Compound  Symmetry  System  measured  Theory  Remark  Result
(10-13) Mg$_{3}$As$_{2}$I$_{12}$ surface  #147  -  -  r²SCAN  -  surface energy σ 0.09 J/m²
ZrGa$_{2}$ZnN$_{4}$  #156  -  -  r²SCAN  -  ΔH$_{f}$ -0.87 eV per atom
ZnCd$_{2}$Au  #225  -  -  r²SCAN  -  spin polarization of the current (negative for minority spin) 0.00 %; lowest Drude plasma frequency in any crystal direction 8.91 eV; maximum plasma frequency over all directions 8.91 eV; resistivity × mean free path (ρλ) 9.7 10⁻¹⁶ Ω m²; product of bulk resistivity and mean free path along the most favourable axis 9.7 10⁻¹⁶ Ω m²; ρλ figure of merit along the least favorable axis 9.7 10⁻¹⁶ Ω m²
4H-AlN  P63mc  -  AlN (phase not stated): thermal conductivity 180 W/(m K) (ceramic, sintered with 8% Y2O3, yttrium aluminate second phase); AlN (wurtzite, P63mc): thermal conductivity 180 W/(m K) (ceramic)  r²SCAN+rVV10  -  r2SCAN-BTE κ$_{l}$ ∥ a at 300 K 263.35 W/(m K); κ$_{L}$ along b at 300 K (r2SCAN, phonon BTE) 263.35 W/(m K); κ$_{ph}$ ∥ c (300 K, BTE, r2SCAN) 212.83 W/(m K); r2SCAN BTE mean free path Λ$_{50}$ at 50% thermal conductivity accumulation at 300 K 184.8 nm; direction-averaged phonon thermal conductivity of the isotopically pure crystal at 300 K from the Boltzmann transport equation with r2SCAN 246.93 W/(m K); relative weight of four-phonon processes in the scattering of heat-conducting phonons at 300 K (r2SCAN Boltzmann transport) 1.8 %
W3Mo3S20  Pm  carriers: holes  -  HSE06 with spin-orbit coupling where it matters, averaged at 300 K, over all directions  -  direction-averaged hole mass from HSE06 0.54 m_0
BiSn4PTe4  Pnma  (100) surface  -  r²SCAN  -  VBM depth below vacuum 4.26 eV
(102) disilicon carbide surface  #96  -  -  r²SCAN  may be polar  surface energy σ 1.79 J/m²
Pt$_{2}$Fe$_{2}$O$_{7}$  #2  double counting: following, bands: pbesol, kelvin: 600, wavelength: 633  -  PBEsol+DMFT at 600 K with no U on the anions  -  paramagnetic-phase gap from DMFT optics 0.8 eV; R(633 nm) from DMFT 29 %; DMFT absorption coefficient at 633 nm 15.6 per μm; photon energy at α = 5 × 10⁴ cm⁻¹ for an insulator in DMFT 1.3 eV; DMFT-calculated solar absorptivity at a film thickness of 200 nm 74 %
Au$_{3}$Lu$_{3}$Sb$_{4}$  #220  -  -  r²SCAN+rVV10  -  ΔH$_{f}$ -0.80 eV per atom
(10-17) Bi$_{4}$Te$_{5}$S surface  #166  -  -  r²SCAN+rVV10  -  surface energy σ 0.47 J/m²
strontium metaborate  #56  -  -  r²SCAN  -  ρ 3.60 g/cm³; ΔE vs. competing phases 17 meV per atom; cohesive energy 6.52 eV per atom
MnP-type iridium monosilicide  -  -  -  r²SCAN  -  incompressibility 228 GPa
TiO(SeO3)  P212121  -  -  r²SCAN+rVV10  -  ΔH$_{f}$ -2.07 eV per atom
KTaB$_{2}$O$_{6}$  #167  nonmagnetic calculation  -  r²SCAN  -  computed minimum direct band gap 3.96 eV
Mo3N4  Pnnm  -  -  r²SCAN  -  ΔH$_{f}$ -0.55 eV per atom
BiGa$_{2}$Sb  #122  -  -  r²SCAN+rVV10  -  ΔH$_{f}$ -0.10 eV per atom
MgZnTeSe  R3m  -  -  Boltzmann equation in r²SCAN+rVV10  -  proportion of κ$_{L}$ due to wave-like phonon tunnelling at 300 K (Boltzmann equation, r2SCAN) 0.50 %; highest-to-lowest directional ratio of lattice thermal conductivity κ$_{l}$ at 300 K obtained by solving the BTE with r2SCAN force constants 1.37; minimum principal component of κ$_{ph}$(300 K) from the BTE at the r²SCAN level 11.01 W/(m K); mean phonon Γ/ω at 300 K (r2SCAN BTE) 0.87 %; mean phonon thermal conductivity κ$_{ph}$ at 300 K calculated using r2SCAN with van der Waals corrections 13.7 W/(m K)
(PH$_{4}$)Cl·3HF  #1  -  -  r²SCAN+rVV10  -  incompressibility 14 GPa
vanadium digermanide  #139  -  -  r²SCAN  -  net magnetization 0.00 μB/atom
Al$_{3}$W$_{4}$B$_{4}$  #71  gap: HSE06  -  PBEsol, with independent particles  -  thickness giving an optical density (OD) of 3 at a wavelength of 193 nm 39 nm; n$_{film}$(193 nm) 2.32; imaginary refractive index k of the film at 193 nm 2.64
FeAsSe  P21/c  (100) surface, no spin  -  r²SCAN+rVV10  -  WF 5.02 eV
BeGeS$_{2}$Cl$_{2}$  #122  temperature: 300  -  r²SCAN  -  κ$_{ph}$ ∥ c (300 K, BTE, r2SCAN) 1.29 W/(m K)
NiCo$_{3}$Si$_{8}$  #221  -  -  r²SCAN, with independent particles  -  imaginary refractive index k of the film at 193 nm 2.82; n$_{film}$(193 nm) 2.46; thickness giving an optical density (OD) of 3 at a wavelength of 193 nm 36 nm
(110) Ga$_{2}$In$_{2}$Tl$_{2}$Te$_{9}$ surface  #81  -  -  r²SCAN  -  surface energy σ 0.15 J/m²